Computed values

- CH2NH adsorbed on Al-terminated NiAl(100): RPBE//rev-vdW-DF2 (remark: the same calculation in rev-vdW-DF2 missed its lab check on binding energies) harmonic ΔG_ads at 200 °C, 10 Pa -0.79 eV, harmonic ΔG_ads at 300 °C, 10 Pa -0.52 eV, harmonic ΔG_ads at 400 °C, 10 Pa -0.25 eV
- RhCp(CO)2 adsorbed on Rh(100): RPBE//rev-vdW-DF2 (remark: the same calculation in rev-vdW-DF2 missed its lab check on binding energies; an adsorbate's ring lies on the surface, and has nearly left its metal) harmonic ΔG_ads at 200 °C, 10 Pa -0.29 eV, harmonic ΔG_ads at 300 °C, 10 Pa 0.01 eV, harmonic ΔG_ads at 400 °C, 10 Pa 0.31 eV
- Al(Me-amd)(C2H5)2 adsorbed on Al/Cu-terminated θ-CuAl2(101), Me-amd: N,N'-dimethylacetamidinate: r2SCAN+rVV10//rev-vdW-DF2 (remark: the same calculation in rev-vdW-DF2 missed its lab check on binding energies) harmonic ΔG_ads at 200 °C, 10 Pa -0.11 eV, harmonic ΔG_ads at 300 °C, 10 Pa 0.21 eV, harmonic ΔG_ads at 400 °C, 10 Pa 0.52 eV
- Al(CH3CH(CH2)CH3)2(EtCp) adsorbed on Al/Ru-terminated RuAl(110): optB88-vdW//rev-vdW-DF2 (remark: the same calculation in rev-vdW-DF2 missed its lab check on binding energies; an adsorbate's ring lies on the surface, and has nearly left its metal; some starts fell apart, so it may be short-lived) harmonic ΔG_ads at 200 °C, 10 Pa -1.79 eV, harmonic ΔG_ads at 300 °C, 10 Pa -1.42 eV, harmonic ΔG_ads at 400 °C, 10 Pa -1.06 eV